rev-vdW-DF2 predicts that HfCpCl3 adsorbed on Hf/N-terminated HfN(100) has a longest Hf-Cl bond length in the adsorbate of 2.63 angstrom.